DFT results

formula, space group, system, measured, functional, remark, result
Mo8Al3B, P422, -, -, DFT-HSE06, -, "near-Fermi-level density of states (DOS, window half-width ≈ 0.4 eV) 0.491 states/eV per atom; shear modulus (VRH average) 115.4 GPa; Young's modulus (Voigt–Reuss–Hill average) 296.4 GPa; stiffness matrix element C11 349.7 GPa; stiffness matrix element C12 181.7 GPa; stiffness matrix element C13 158.0 GPa"
NbW4Mo, No. 12, uniaxial strain ε = -1.5% along [010], -, vdW-DF2, -, "near-Fermi-level density of states (DOS, window half-width ≈ 0.2 eV) 0.440 states/eV per atom; strain energy 3.533 meV/atom; uniaxial stress (tension positive) -4.193 GPa"
MgIr3, No. 44, -, -, HSEsol, -, "near-Fermi-level density of states (DOS, window half-width ≈ 0.2 eV) 0.341 states/eV per atom; average Fermi velocity 7.336 10⁵ m/s; shear modulus (VRH average) 153.6 GPa; Young's modulus (Voigt–Reuss–Hill average) 393.3 GPa; VRH Poisson's ratio 0.280; polycrystalline longitudinal sound velocity 5.302 km s⁻¹"
β-copper aluminum oxide, -, -, -, SevenNet-0 (machine-learned potential), -, E_f -1.89 eV atom⁻¹
ordered RbGaSi0.5Ge0.5, No. 187, "(0001) biaxial strain, ε = +2%", -, B1WC, -, calculated minimum direct band gap 0.690 eV
AlIn3S6, Cm, -, -, DFT-PBEsol, -, polycrystalline longitudinal sound velocity 3.358 km s⁻¹; isotropic aggregate V_S 1.899 km s⁻¹; Debye temperature (elastic) 206.3 K
Mn2PdGe, No. 123, -, -, PET-OMat-S (machine-learned potential), -, B_0 99 GPa
CaMgC3, No. 31, -, -, DFT-r2SCAN, -, calculated VBM–CBM gap 1.52 eV
Sr3S2Se, P-3m1, -, -, MS-B86bl, -, mean atomic volume 29.6 Å3/atom
NiCuAg3, No. 8, 16 GPa, -, DFT-r2SCAN, -, lowest q = 0 optical phonon frequency ν_opt (minus sign if imaginary) 126.5 1/cm
baddeleyite titanium dioxide, -, "(001) biaxial strain, ε = +1.5%", -, PET-MAD-S 1.6 (machine-learned potential), doubtful, lowest q = 0 optical phonon frequency ν_opt (minus sign if imaginary) 81.11 1/cm
Ti2TaMoNb2C6, No. 5, "(001) biaxial strain, ε = -1.5%", -, PET-MAD-S 1.6 (machine-learned potential), -, lowest q = 0 optical phonon frequency ν_opt (minus sign if imaginary) 95.07 1/cm
Ca2SeH2, No. 164, -, -, MACE-MPA-0 (machine-learned potential), -, stiffness matrix element C44 38.11 GPa; VRH Poisson's ratio 0.219; polycrystalline longitudinal sound velocity 5.601 km s⁻¹; isotropic aggregate V_S 3.360 km s⁻¹; Debye temperature (elastic) 413.5 K
zirconia, No. 12, in the unit cell of TiO2, unstrained ZrO2 (phase not stated): band gap 5.68 eV, HLE17, -, calculated VBM–CBM gap 4.29 eV
tellurantimony (antimony telluride), -, under +1.2% shear between [1-100] and [11-20], "unstrained Sb2Te3 (tetradymite, R-3m): band gap 0.3 eV (298 K)", HISS+SOC, -, calculated VBM–CBM gap 0.00 eV
CuGaSn2O6, No. 146, -, -, MS-PBEl, -, E_f -1.29 eV atom⁻¹
hydrogen, No. 139, 3 GPa, "H2 (hexagonal, P63/mmc) at ambient pressure: density 0.088 g/cm³ (single crystal, solid hydrogen, below 14.0 K)", HSE06+D3, -, unit cell dimension a 2.741 Å; theoretical density 0.241 g cm⁻³
Na3AuI2, No. 139, -, -, PET-MAD-S 1.6 (machine-learned potential), without LO-TO splitting, highest Γ-point phonon frequency 164 1/cm
CsGaSe2, No. 5, -, -, DFT-PBEsol, -, electron band mass 0.30 m₀
Mg2Hg2TeSe3, Cm, -, -, DFT-PBEsol, -, electron band mass 0.07 m₀
ordered YNi4Sn0.5Ge0.5, No. 71, -, -, PET-OMat-S (machine-learned potential), -, E_f -0.44 eV atom⁻¹
SiC, C2/m, -3.6% uniaxial strain along [100], -, DFT-HSE06, -, distance from Si to its farthest first-shell neighbor 1.913 Å; average strain perpendicular to the loading direction 0.513 %
ordered Ge0.375Si0.625, No. 160, uniaxial strain ε = -0.8% along [0001], -, GFN1-xTB (tight binding), -, strain energy 0.596 meV/atom; uniaxial stress (tension positive) -1.043 GPa
Rb2CdBr4, No. 139, -, -, MACE-MPA-0 (machine-learned potential), -, stiffness matrix element C44 4.38 GPa; VRH Poisson's ratio 0.311; polycrystalline longitudinal sound velocity 2.375 km s⁻¹; isotropic aggregate V_S 1.244 km s⁻¹; Debye temperature (elastic) 121.9 K